First-principles data

With DFT-r2SCAN, we obtain for Ba1 O6 Sr2 W1 (P2₁/c) a hole eff. mass (7° from ab-plane normal) of 3.3 m₀, a hole effective mass along b of 5.0 m₀ and a hole eff. mass (7° from a) of 8.7 m₀.

With DFT-r2SCAN, we obtain for CuRuO3F (P-1) a hole effective mass at 22° from [11̄1] of 2.1 m₀, a hole effective mass at 23° from [101̄] of 3.4 m₀ and a hole effective mass at 17° from [110] of 6.9 m₀.

With r²SCAN+U, we obtain for Co2 F9 Rb3 (C2) a hole eff. mass (a direction) of 29 m₀.

With DFT-r2SCAN, we obtain for F1 Se2 Tl2 V1 (P2₁/m) a hole effective mass at 7° from [101] of 0.94 m₀, a hole effective mass along b of 1.4 m₀ and a hole effective mass at 25° from [101̄] of 4.2 m₀.

With r²SCAN+rVV10, we obtain for Ag1 Cl2 K1 (Cmcm) a c-axis hole effective mass of 0.70 m₀, a hole effective mass along b of 2.1 m₀ and a hole eff. mass (a direction) of 6.3 m₀.

With DFT-r2SCAN, we obtain for La1 Na1 O8 Te2 (I4̄) a hole effective mass in the ab plane of 9.9 m₀ and a c-axis hole effective mass of 37 m₀.

With DFT-r2SCAN, we obtain for Ca3 F2 Sn1 (Cmcm) a hole eff. mass (a direction) of 0.66 m₀, a c-axis hole effective mass of 2.7 m₀ and a hole effective mass along b of 12 m₀.

With r²SCAN+rVV10, we obtain for Cs1 Cu1 Rb4 Sb2 (R3̄m) a hole effective mass in the ab plane of 1.4 m₀ and a c-axis hole effective mass of 1.1 m₀.

Calculations on CsTa(PO4)2 (C2/m) with DFT-r2SCAN yield a hole effective mass along b of 2.6 m₀, a hole effective mass at 16° from [101̄] of 14 m₀ and a hole effective mass at 17° from [101] of 20 m₀.

Calculations on LiMnHP2O7 (P-1) with r²SCAN+U yield a valence-band hole effective mass at an angle of 2° to c of 23 m₀.

Calculations on C₈H₅N₅ (P1̄) with r²SCAN+rVV10 yield a hole effective mass along b of 3.0 m₀ and a hole effective mass at 3° from [101̄] of 28 m₀.

With r²SCAN+U, we obtain for Co1 La1 Na1 O6 W1 (P2₁) a hole effective mass at 7° from [101̄] of 3.6 m₀, a hole effective mass along b of 7.7 m₀ and a hole effective mass at 27° from [101] of 23 m₀.

With r²SCAN+rVV10, we obtain for C₉H₈ClN₉O₆ (P1̄) a hole effective mass at 9° from [110] of 6.5 m₀, a valence-band hole effective mass at an angle of 6° to c of 15 m₀ and a hole effective mass at 10° from [11̄0] of 48 m₀.

With DFT-r2SCAN, we obtain for Al1 Na1 O8 S2 (C2/m) a valence-band hole effective mass at an angle of 31° to c of 1.5 m₀, a hole effective mass along b of 1.5 m₀ and a hole effective mass at 31° from the a* axis of 22 m₀.

Calculations on Hf1 Pd3 Rb2 S6 (Fmmm) with DFT-r2SCAN yield a hole eff. mass (a direction) of 1.3 m₀ and a c-axis hole effective mass of 1.7 m₀.

With r²SCAN+rVV10, we obtain for SiH2Br6 (C2/c) a hole eff. mass (13° from ab-plane normal) of 3.3 m₀, a hole effective mass along b of 7.6 m₀ and a hole eff. mass (13° from a) of 8.5 m₀.

With r²SCAN+rVV10, we obtain for K4 Np3 S8 Sc1 (R3̄m) a hole effective mass in the ab plane of 0.84 m₀ and a c-axis hole effective mass of 16 m₀.

Calculations on C₄H₅N₉Zn (P2₁/c) with r²SCAN+rVV10 yield a hole effective mass along b of 6.0 m₀ and a hole eff. mass (11° from ab-plane normal) of 13 m₀.

Calculations on PdPtS2 (Pmna) with DFT-r2SCAN yield a c-axis hole effective mass of 0.63 m₀, a hole effective mass along b of 0.98 m₀ and a hole eff. mass (a direction) of 2.2 m₀.

Calculations on Au1 Cl6 Hg1 K2 (C2/m) with r²SCAN+rVV10 yield a c-axis hole effective mass of 3.3 m₀ and a hole effective mass along b of 14 m₀.

Calculations on O4 Pt1 Zn2 (P4₃22) with DFT-r2SCAN yield a hole effective mass in the ab plane of 4.3 m₀ and a c-axis hole effective mass of 10 m₀.

Calculations on ScInBr4 (C2/m) with r²SCAN+rVV10 yield a valence-band hole effective mass at an angle of 3° to c of 0.31 m₀, a hole effective mass along b of 2.1 m₀ and a hole effective mass at 3° from the a* axis of 18 m₀.

With DFT-r2SCAN, we obtain for Ni4 Sb4 Ti1 Zr2 (I4̄2m) a hole effective mass in the ab plane of 0.47 m₀.

With DFT-r2SCAN, we obtain for La2Co2O3Se2 (I4/mmm) a hole effective mass in the ab plane of 13 m₀.

Calculations on P2 S6 Ti1 (Fdd2) with r²SCAN+rVV10 yield a c-axis hole effective mass of 1.6 m₀, a hole eff. mass (a direction) of 2.0 m₀ and a hole effective mass along b of 2.4 m₀.

Calculations on Ge2 O5 Sr1 (P1̄) with DFT-r2SCAN yield a valence-band hole effective mass at an angle of 9° to c of 2.1 m₀, a hole effective mass at 19° from the a* axis of 3.4 m₀ and a hole mass mh at 29° off the b-axis of 11 m₀.

With r²SCAN+U, we obtain for Li4CoF7 (Imm2) a c-axis hole effective mass of 18 m₀, a hole effective mass along b of 37 m₀ and a hole eff. mass (a direction) of 37 m₀.

With DFT-r2SCAN, we obtain for K₂B₁₀O₁₄(OH)₄·H₂O (P1̄) a hole effective mass at 18° from [111̄] of 10 m₀, a hole effective mass at 20° from [111] of 11 m₀ and a hole effective mass at 23° from [11̄1̄] of 18 m₀.

With DFT-r2SCAN, we obtain for Ba1 Bi1 O5 V1 (P1̄) a valence-band hole effective mass at an angle of 11° to c of 1.5 m₀, a hole effective mass at 22° from the a* axis of 3.9 m₀ and a hole effective mass at 14° from [11̄0] of 4.7 m₀.

Calculations on Mg1 O5 V2 (Cmcm) with r²SCAN+U yield a hole eff. mass (a direction) of 3.9 m₀.

Calculations on Rb4PbO3 (Pbca) with DFT-r2SCAN yield a c-axis hole effective mass of 2.5 m₀, a hole eff. mass (a direction) of 6.3 m₀ and a hole effective mass along b of 8.6 m₀.

Calculations on Cr2 Na3 Pd1 S6 (C2/m) with DFT-r2SCAN yield a hole eff. mass (a direction) of 1.1 m₀, a hole effective mass along b of 1.3 m₀ and a mh* (⊥ ab plane) of 12 m₀.